Calculated properties

[r²SCAN+rVV10] KHSO4 (P21/c): ρ = 2.48 g/cc, E_compound − E_competing phases = -9 meV/atom, E_coh = 4.24 eV/atom [experimental value: KHSO4 (rhombic, Pbca): density 2.322 g/cm³ (specific gravity)]
[DFT-PBE] Cs7Na5Se4 (F-43m): ρ = 2.24 g/cc, E_compound − E_competing phases = 148 meV/atom, E_coh = 1.99 eV/atom
[DFT-PBE] cubic ZnTe (P-43m): ρ = 5.44 g/cc, E_compound − E_competing phases = 96 meV/atom, E_coh = 2.13 eV/atom [experimental value: ZnTe (F-43m): cohesive energy 109 kcal/mol; ZnTe (zincblende, F-43m): density 5.636 g/cm³]
[DFT-PBE] trigonal CdSb2O6 (P-31m): ρ = 6.21 g/cc, E_compound − E_competing phases = -68 meV/atom, E_coh = 4.09 eV/atom
[r²SCAN+D3] Ca2(OH)4·3H2O (C2): ρ = 1.97 g/cc, E_compound − E_competing phases = 13 meV/atom
[optB86b-vdW] rhombohedral NbSBr (R3m): ρ = 5.11 g/cc, E_compound − E_competing phases = 10 meV/atom
[DFT-PBE] VMoC2 (R-3m): ρ = 7.31 g/cc, E_compound − E_competing phases = 178 meV/atom, E_coh = 7.00 eV/atom, total density of states (TDOS) at EF = 0.58 per eV per atom
[DFT-r2SCAN] Ba3Pt3F16 (P-1): ρ = 6.45 g/cc, E_compound − E_competing phases = 42 meV/atom, E_coh = 4.37 eV/atom